Computed values

Compound & Space group & System & Method & Calculated energy band gap [eV] \\
\hline
Nb4N5 & I4/m & (100) facet, 6.8 Å film & HISS+SOC & 0.00 \\
Cs2Rb3CuSb2 & R3m & - & revM06 & 2.54 \\
BaAu2InSn & - & (100) film, about 9 Å thick & LDA & 0.00 \\
Hf2ZrSiC4 & P3m1 & (11-20) facet, 7.0 Å film & r²SCAN & 1.15 \\